Computed values

NiFe (Fmmm), uniaxial strain ε = -2% along [100]
functional: PBEsol
maximum first-shell Fe–neighbour separation r_max: 2.646 Å
⟨ε⊥⟩: 0.608 %

Gd4Cu5P7 (I-42m)
functional: PBE+U
formation enthalpy: -0.80 eV/atom

VAuZn2 (P4/mmm), constrained to the MnAuZn2 lattice
functional: r2SCAN+rVV10
density of states within about 0.2 eV of the Fermi energy: 0.500 states/eV per atom
mean carrier speed at the Fermi energy: 4.552 10⁵ m/s

Al4SbAs3 (P-43m)
functional: PBEsol
theoretical direct band gap: 0.629 eV